We ran r2SCAN, for the best-conducting or the mean polarisation on YCo2SnC (Cmcm) and found that its energy of the lowest-lying plasmon mode for the most conducting or the mean polarization is 16.40 eV.
We ran PBE on Mg<sub>3</sub>In (Fm-3m, #225) and found that its lowest zone-center optical phonon frequency is 113 cm⁻¹ and its highest zone-centre vibrational wavenumber excluding the longitudinal-optical (LO) shift is 214 cm⁻¹.
When Nb<sub>5</sub>Te<sub>4</sub> (I4/m, #87) is calculated with r2SCAN+rVV10, the D<sub>calc</sub> is 8.23 g/cc, the ΔE vs. competing phases is 2 meV/atom, the cohesive energy per atom is 5.34 eV/atom and the density of states at the Fermi energy is 0.55 per eV per atom.
We ran r2SCAN on Re<sub>4</sub>Pt<sub>3</sub> (P4/mmm, #123) and found that its volume is 16.0 A^3/atom.